| Formula | Space group | System | Method | Result |
|---|---|---|---|---|
| GaZn₂AgS₄ | I-4 | bands: hse06, direction: fastest, kelvin: 300, field: 20, length: 50 | ensemble Monte Carlo (on r²SCAN's valleys corrected by HSE06) | mean velocity of electrons over their first 50 nm at 20 kV/cm 0.73 10⁷ cm/s; electron mobility along the field by Monte Carlo 560 cm²/(V s) |
| ScBiTe₃ | R3m | - | hybrid DFT (HSE06) | net moment 0.00 μB per atom |
| InMg₂SbO₆ | R3 | - | DFT (r2SCAN) | volume 11.2 Å³ per atom |
| SnInCuSe₄ | I-4 | - | HSE06 with spin-orbit coupling where it matters, over all directions | mean electron mass 0.16 electron masses |
| BiLi₇O₆ | R3 | - | r²SCANh | volume 9.7 Å³ per atom |
| InKRb₂F₆ | Fm-3m | - | DD-r²SCANH with spin-orbit coupling | excess of the least direct gap over the band gap by DD-r2SCANH 0.30 eV |
| AlS | R3m | - | DFT (r2SCAN) | strongest Raman line above 50 cm⁻¹ 201 cm⁻¹; scattering efficiency of the strongest Raman line above 50 cm⁻¹ 1217.9 10⁻⁹ per cm and steradian; scattering efficiency of all the Raman lines above 50 cm⁻¹, longitudinal ones aside 1551.1 10⁻⁹ per cm and steradian; share of the strongest Raman line in the spectrum's area 79 %; highest vibration at Γ, without the longitudinal shift 500 cm⁻¹ |
| Hg2BeTe3 | Cmc21 | - | phonons at Γ and the response to a field (r²SCAN) | static permittivity, as AMSET was given it 16.6; polar phonon's effective energy 13 meV |